r²SCAN gives IrRbPoO6 (space group P312) (remark: doubtful) a smallest interatomic separation of 1.929 Å. HSE06 gives Tl2CaBr4 (space group C2/m) a smallest interatomic separation of 2.872 Å. HSE06 predicts that AlGa5P4As2 (space group Cm) has a smallest interatomic separation of 2.357 Å. GGA-PBEsol gives Bi3PS3 (space group P2_1/m) a smallest interatomic separation of 2.591 Å. r²SCAN predicts that Sc5SeS5 (space group C2/m) has a smallest interatomic separation of 2.531 Å. r²SCAN predicts that LaCO (space group C2/m) has a smallest interatomic separation of 1.252 Å. HSE06 predicts that GaInYN3 (space group P2_1) has a smallest interatomic separation of 1.945 Å. HSE06 predicts that Cd4HgS4Te (space group Cm) has a smallest interatomic separation of 2.545 Å. HSE06 gives BeP2 (space group P21/c) a smallest interatomic separation of 2.123 Å. GGA-PBEsol predicts that BiSnAu2In (space group C2/m) has a smallest interatomic separation of 2.781 Å. GGA-PBEsol gives Ni5Pd2Pt2 (space group C2/m) a smallest interatomic separation of 2.499 Å. r²SCAN predicts that Mo2V (space group C2/m) has a smallest interatomic separation of 2.643 Å.